## orthorhombic Al$_{3}$Fe$_{7}$H$_{2}$ in Cmmm, No. 65, 57Fe Mössbauer parameters
r2SCAN results
average isomer shift relative to α-Fe: 0.27 mm/s

## tetragonal Fe$_{4}$MoTi$_{5}$ in P4/mmm, No. 123, 57Fe Mössbauer parameters
r2SCAN results
average isomer shift relative to α-Fe: -0.25 mm/s

## tetragonal AlFe$_{4}$Ti$_{3}$ in P4/mmm, No. 123, 57Fe Mössbauer parameters
r2SCAN results
average isomer shift relative to α-Fe: -0.16 mm/s

## triclinic HfFeRbTe$_{3}$ in P$\bar{1}$, No. 2, 57Fe Mössbauer parameters
r2SCAN+rVV10 results
average isomer shift relative to α-Fe: 0.59 mm/s